Al17P6 (P-4m2), spin-orbit: if heavy by phonons alone in r2SCAN, at 300 K => ρph(300 K) from r2SCAN with any SOC correction 23.53 μΩ·cm, electronic mean free path ℓ at T = 300 K from r²SCAN, with any spin–orbit coupling correction included 9.1 nm
rhombohedral NaAgIn2Se4 (#166), temperature: 300 by Boltzmann equation in r2SCAN => lattice thermal conductivity (κxx + κyy + κzz)/3 at 300 K (r2SCAN, BTE) 0.90 W m⁻¹ K⁻¹, smallest principal value of the lattice thermal conductivity tensor at 300 K from the Boltzmann transport equation with r²SCAN 0.51 W m⁻¹ K⁻¹, max/min LTC anisotropy at 300 K (DFT-r2SCAN + BTE) 2.16, mean relative spectral width of the phonon modes at 300 K from Boltzmann transport theory at the r²SCAN level 7.47 %, relative coherence contribution to the lattice thermal conductivity at 300 K (BTE, r2SCAN) 34.63 %